Computed values

We ran ωB97M-V//ωB97X-D3(BJ) on the gas-phase dissociation GaMe(O2CH)⁺ → Ga(O2CH)⁺ + CH3 (remark: not checked against measurements) and found that its dissociation energy at 0 K is 3.70 eV.

When the gas-phase dissociation GeMeBr2⁻ → GeBr2⁻ + CH3 is calculated with ωB97M-V//ωB97X-D3(BJ) (remark: not checked against measurements), the dissociation energy at 0 K is 2.68 eV.

When the gas-phase dissociation GeH3(iBu)⁺ → GeH2(iBu)⁺ + H is calculated with ωB97M-V//ωB97X-D3(BJ) (remark: not checked against measurements), the dissociation energy at 0 K is 1.16 eV.

When the gas-phase reaction BCl(OH)⁻ (weakly bound complex) → BCl⁻ + OH is calculated with ωB97M-V//ωB97X-D3(BJ) (remark: not checked against measurements), the dissociation energy at 0 K is 6.73 eV.

When the gas-phase dissociation CaF2⁻ → CaF⁻ + F is calculated with ωB97M-V//ωB97X-D3(BJ) (remark: not checked against measurements), the dissociation energy at 0 K is 5.66 eV.

When the CHBr₂⁺ + Cl dissociation channel of the isolated, rearranged CHClBr₂⁺ ion is calculated with ωB97M-V//ωB97X-D3(BJ) (remark: not checked against measurements), the dissociation energy at 0 K is 1.11 eV.

We ran ωB97M-V//ωB97X-D3(BJ) on the loss of I⁻ from the loosely bound CHFClI⁻ complex to give CHFCl in the gas phase (remark: not checked against measurements) and found that its dissociation energy at 0 K is 0.41 eV.

We ran ωB97M-V//ωB97X-D3(BJ) on the gas-phase release of a singly charged hydrogen cation from SnH₃⁺ to form SnH₂ (remark: not checked against measurements) and found that its dissociation energy at 0 K is 7.93 eV.